Simulation summary

ZrPtGe in P6₃mc, (11-20)-oriented surface, 6.4 Å thin film by optPBE-vdW => E_vac − EF 4.5 eV
Ta₄Nb₃ in R-3m, (0001)-oriented surface, 19.8 Å thin film by DFT-HSE06 => E_vac − EF 4.0 eV
Sb₄Se₃Te₃, Sn_Sb (site 1 of 4) in a sheet, 12.5% Sn doping by DFT-HSE06 (remark: doubtful) => E_vac − EF 5.2 eV
MoSi2-type Au₂Al, (100)-oriented surface, 10.0 Å thin film by vdW-DF-cx => E_vac − EF 4.5 eV
La₂RuSi in R3m, (11-20)-oriented surface, 6.3 Å thin film by DFT-r2SCAN => E_vac − EF 2.9 eV
BaSrGe3 in Cmcm, (100) surface, 9.7 Å film by HISS => E_vac − EF 3.1 eV
YOs2Si2 in I4/mmm, (100) surface, 8.2 Å film by DFT-PBEsol => E_vac − EF 4.6 eV
Co4Pt3Pd2Ni in P4/mmm, (110) surface, 7.5 Å film by DFT-r2SCAN => E_vac − EF 4.9 eV
Sc2NiGa, (110) film, about 9 Å thick (on the ordered crystal's own axes), with Co for the outermost Ni by DFT-HSE06 => E_vac − EF 3.7 eV
AgIn₃ in P-6m2, (11-20)-oriented surface, 6.5 Å thin film by DFT-PBEsol (remark: doubtful: the cells may differ in a second way, such as a distortion that only some of them made, so their differences needn't come from the stated change) => E_vac − EF 4.0 eV
TiV₂, thin film exposing the (110) face, thickness ~9 Å, Hf replacing the outermost Ti atoms by MS-PBEl => E_vac − EF 4.4 eV
V₃Se₄ in C2/m, (110)-oriented surface, 16.0 Å thin film by DFT-PBEsol (remark: not the ground state) => E_vac − EF 4.8 eV
MgLaAgIn in F-43m, (110)-oriented surface, 5.1 Å thin film by HSE03+SOC => E_vac − EF 3.3 eV
CaAgGa4 in C2/m, (110) surface, 10.2 Å film by DFT-r2SCAN (remark: doubtful: the cells may differ in a second way, such as a distortion that only some of them made, so their differences needn't come from the stated change) => E_vac − EF 4.1 eV
RuIrO₄ in I4₁md, (110)-oriented surface, 11.2 Å thin film by optB86b-vdW => E_vac − EF 6.0 eV
C14 Laves phase KAg₂, (10-10)-oriented surface, 9.9 Å thin film by DFT-r2SCAN => E_vac − EF 2.2 eV
Zr₄AuAg in P4/mmm, (110)-oriented surface, 9.2 Å thin film by DFT-r2SCAN => E_vac − EF 3.8 eV
AuCu₂Zn in I-4m2, (100)-oriented surface, 5.6 Å thin film by HSEsol => E_vac − EF 4.5 eV
RhNi₃Al₄ in P4/mmm, (110)-oriented surface, 4.1 Å thin film by DFT-PBEsol => E_vac − EF 4.8 eV
IrPt₃ in P4/nmm, (100)-oriented surface, 8.2 Å thin film by optB88-vdW => E_vac − EF 5.6 eV
Au₃Cu in P6₃/mmc, (10-11)-oriented surface, 10.1 Å thin film by DFT-HSE06 => E_vac − EF 4.7 eV
Pd₆NiIn₅ in Immm, (001)-oriented surface, 19.4 Å thin film by DFT-r2SCAN => E_vac − EF 4.4 eV
SrInP in P4/nmm, (100)-oriented surface, 10.7 Å thin film by TASK (remark: doubtful) => E_vac − EF 3.2 eV
In₂Ga₂PSb₃ in R-3m, (11-20)-oriented surface, 9.9 Å thin film by DFT-r2SCAN => E_vac − EF 4.4 eV